Within r2SCAN+rVV10, Sn(NH3)2F4 (No. 14) is found to have a H 1s orbital occupancy per atom of 0.4, a H 1s-band center vs. VBM (occupied states) of -4.84 eV, a F 2p orbital occupancy per atom of 5.7 and a F 2p-band center vs. VBM (occupied states) of -1.19 eV. Within HSE06, Li2MnGeSe4 (Pmn21) is found to have a calculated direct gap Eg^dir of 2.65 eV. ordered LaPtSb0.5P0.5 (No. 156) was studied in r²SCAN, where its E_f equals -1.39 eV/atom. Within r²SCAN, Zr3Au4Zn4 (Immm) is found to have an energy width ΔE of the hyperbolic window of 0.00 eV and a ⟨ε2^inter⟩ (800–2500 nm) of 41. Within r2SCAN+rVV10, HfTeS (C2/m) is found to have an absorptive part of the interband relative permittivity at 0.5 eV of 7.4, an absorptive part of the interband relative permittivity at 0.75 eV of 5.6, an absorptive part of the interband relative permittivity at 1 eV of 2.9, an absorptive part of the interband relative permittivity at 1.25 eV of 3.6, an absorptive part of the interband relative permittivity at 1.5 eV of 4.6 and an absorptive part of the interband relative permittivity at 2 eV of 9.8. Li4CuZnGa2 (No. 115) was studied in r²SCAN, where its absorptive part of the interband relative permittivity at 3 eV equals 1.6 and its absorptive part of the interband relative permittivity at 5 eV equals 6.0. Within r²SCAN, V2WP3 (No. 26) is found to have a nearest-neighbour V–P distance of 2.31 Å and a nearest-neighbour W–P distance of 2.47 Å. Within r²SCAN, V2RhPt5 (No. 55) is found to have a plasma energy ħω_p of 3.79 eV, a root mean square (RMS) electron velocity on the Fermi surface of 2.96 ×10⁵ m/s, a ρ0λ product of 11.8 ×10⁻¹⁶ Ω m², an ωp,min of 3.64 eV, a maximum plasma frequency of 3.95 eV and a ρ0λ along the best axis of 10.8 ×10⁻¹⁶ Ω m². Sc3P2Te (No. 164) was studied in r²SCAN, where its DOS at the Fermi level equals 0.25 per eV per atom. Ba4PbCl10 (No. 166) was studied in r2SCAN+rVV10 shifted to the HSE06 gap, where its photon energy at which the direct absorption coefficient reaches 1 μm⁻¹ equals 5.56 eV, its calculated absorption onset energy minus bandgap equals 0.05 eV, its photon energy at which the direct absorption coefficient reaches 10 μm⁻¹ equals 5.56 eV, its α at 589 nm (direct transitions only) equals 0.00 per μm and its ideal solar cell efficiency for a 0.5 μm thick absorber with direct absorption only equals 0.0 %. CuGa2GeO6 (No. 1) was studied in HSE06, where its largest absolute integrated magnetization in any Cu atomic sphere equals 0.77 μ_B. Mg2Ag8Sb (No. 12) was studied in r²SCAN, where its stiffness coefficient c44 equals 37.8 GPa, its stiffness coefficient c55 equals 12.9 GPa, its stiffness coefficient c66 equals 42.4 GPa, its stiffness coefficient c15 equals -11.6 GPa, its stiffness coefficient c25 equals 5.4 GPa and its stiffness coefficient c35 equals 6.4 GPa.